Q: What does DFT (r2SCAN) give for U2PtAl3 in P63/mmc?
A: The intraband plasma frequency is 2.30 eV, the √⟨v_F²⟩ is 2.08 ×10⁵ m/s, the λ × ρ0 is 22.8 ×10⁻¹⁶ Ω m², the minimum plasma frequency is 2.11 eV, the max. plasma freq. is 2.63 eV and the product of bulk resistivity and mean free path (ρ0λ) along the optimal axis is 15.7 ×10⁻¹⁶ Ω m².

Task: estimate the DFT (r2SCAN) result for Pd3AgZn12 in P4/mmm.
Answer: intraband plasma frequency 8.17 eV, √⟨v_F²⟩ 11.8 ×10⁵ m/s, λ × ρ0 9.00 ×10⁻¹⁶ Ω m², minimum plasma frequency 8.00 eV, max. plasma freq. 8.25 eV and product of bulk resistivity and mean free path (ρ0λ) along the optimal axis 8.79 ×10⁻¹⁶ Ω m²

Q: What does DFT (r2SCAN) give for YAg2Zn5 in Immm?
A: The intraband plasma frequency is 5.66 eV, the √⟨v_F²⟩ is 7.79 ×10⁵ m/s, the λ × ρ0 is 12.7 ×10⁻¹⁶ Ω m², the minimum plasma frequency is 4.68 eV, the max. plasma freq. is 6.51 eV and the product of bulk resistivity and mean free path (ρ0λ) along the optimal axis is 10.1 ×10⁻¹⁶ Ω m².

Task: estimate the r2SCAN+U result for Sr2La3CuFe4O15 in R-3m.
Answer: intraband plasma frequency 1.77 eV, √⟨v_F²⟩ 4.10 ×10⁵ m/s, λ × ρ0 67.6 ×10⁻¹⁶ Ω m², minimum plasma frequency 1.66 eV, max. plasma freq. 1.83 eV and product of bulk resistivity and mean free path (ρ0λ) along the optimal axis 63.4 ×10⁻¹⁶ Ω m²

Task: estimate the DFT (r2SCAN) result for Y2CO in C2/c.
Answer: intraband plasma frequency 0.84 eV, √⟨v_F²⟩ 3.04 ×10⁵ m/s, λ × ρ0 245 ×10⁻¹⁶ Ω m², minimum plasma frequency 0.70 eV, max. plasma freq. 0.95 eV and product of bulk resistivity and mean free path (ρ0λ) along the optimal axis 213 ×10⁻¹⁶ Ω m²

Task: estimate the DFT (r2SCAN) result for HfNb3Co8 in R3m.
Answer: intraband plasma frequency 2.61 eV, √⟨v_F²⟩ 2.23 ×10⁵ m/s, λ × ρ0 17.4 ×10⁻¹⁶ Ω m², minimum plasma frequency 2.35 eV, max. plasma freq. 2.72 eV and product of bulk resistivity and mean free path (ρ0λ) along the optimal axis 16.1 ×10⁻¹⁶ Ω m²

Q: What does r2SCAN+rVV10 give for CuTeSe3 in P-1?
A: The intraband plasma frequency is 2.27 eV, the √⟨v_F²⟩ is 3.83 ×10⁵ m/s, the λ × ρ0 is 42.6 ×10⁻¹⁶ Ω m², the minimum plasma frequency is 0.92 eV, the max. plasma freq. is 3.57 eV and the product of bulk resistivity and mean free path (ρ0λ) along the optimal axis is 20.0 ×10⁻¹⁶ Ω m².

Q: What does DFT (r2SCAN) give for La2Ir4SnSi3 in P-4m2?
A: The intraband plasma frequency is 3.77 eV, the √⟨v_F²⟩ is 4.90 ×10⁵ m/s, the λ × ρ0 is 18.2 ×10⁻¹⁶ Ω m², the minimum plasma frequency is 2.23 eV, the max. plasma freq. is 4.34 eV and the product of bulk resistivity and mean free path (ρ0λ) along the optimal axis is 14.2 ×10⁻¹⁶ Ω m².

Task: estimate the DFT (r2SCAN) result for CuZnSb2 in P-3m1.
Answer: intraband plasma frequency 7.91 eV, √⟨v_F²⟩ 10.9 ×10⁵ m/s, λ × ρ0 9.13 ×10⁻¹⁶ Ω m², minimum plasma frequency 7.64 eV, max. plasma freq. 8.42 eV and product of bulk resistivity and mean free path (ρ0λ) along the optimal axis 8.29 ×10⁻¹⁶ Ω m²

Q: What does DFT (r2SCAN) give for Hf4ZrCu in P4/mmm?
A: The intraband plasma frequency is 3.66 eV, the √⟨v_F²⟩ is 3.34 ×10⁵ m/s, the λ × ρ0 is 13.2 ×10⁻¹⁶ Ω m², the minimum plasma frequency is 3.01 eV, the max. plasma freq. is 3.95 eV and the product of bulk resistivity and mean free path (ρ0λ) along the optimal axis is 11.2 ×10⁻¹⁶ Ω m².

Q: What does DFT (r2SCAN) give for NbNi5 in F-43m?
A: The intraband plasma frequency is 3.12 eV, the √⟨v_F²⟩ is 2.69 ×10⁵ m/s, the λ × ρ0 is 14.8 ×10⁻¹⁶ Ω m² and the transport spin polarization Pt is -37 %.

Task: estimate the DFT (r2SCAN) result for V4Rh5 in I4/mmm.
Answer: intraband plasma frequency 2.61 eV, √⟨v_F²⟩ 2.06 ×10⁵ m/s, λ × ρ0 17.4 ×10⁻¹⁶ Ω m², minimum plasma frequency 2.31 eV, max. plasma freq. 3.13 eV and product of bulk resistivity and mean free path (ρ0λ) along the optimal axis 13.5 ×10⁻¹⁶ Ω m²

Task: estimate the DFT (r2SCAN) result for Cs2Na2BaF7 in C2/m.
Answer: intraband plasma frequency 0.35 eV, √⟨v_F²⟩ 0.55 ×10⁵ m/s, λ × ρ0 306 ×10⁻¹⁶ Ω m², minimum plasma frequency 0.05 eV, max. plasma freq. 0.45 eV and product of bulk resistivity and mean free path (ρ0λ) along the optimal axis 207 ×10⁻¹⁶ Ω m²

Q: What does r2SCAN+U give for Tl2Mn3O8 in C2/m?
A: The intraband plasma frequency is 0.76 eV, the √⟨v_F²⟩ is 1.61 ×10⁵ m/s, the λ × ρ0 is 157 ×10⁻¹⁶ Ω m², the minimum plasma frequency is 0.23 eV, the max. plasma freq. is 1.01 eV and the product of bulk resistivity and mean free path (ρ0λ) along the optimal axis is 92.6 ×10⁻¹⁶ Ω m².

Task: estimate the DFT (r2SCAN) result for Ru2HfIn in P4/mmm.
Answer: intraband plasma frequency 4.42 eV, √⟨v_F²⟩ 4.78 ×10⁵ m/s, λ × ρ0 13.4 ×10⁻¹⁶ Ω m², minimum plasma frequency 3.69 eV, max. plasma freq. 4.74 eV and product of bulk resistivity and mean free path (ρ0λ) along the optimal axis 12.9 ×10⁻¹⁶ Ω m²

Task: estimate the DFT (r2SCAN) result for Ca2NiRhSn2 in Pmc21.
Answer: intraband plasma frequency 3.10 eV, √⟨v_F²⟩ 3.98 ×10⁵ m/s, λ × ρ0 21.8 ×10⁻¹⁶ Ω m², minimum plasma frequency 2.54 eV, max. plasma freq. 3.97 eV and product of bulk resistivity and mean free path (ρ0λ) along the optimal axis 14.3 ×10⁻¹⁶ Ω m²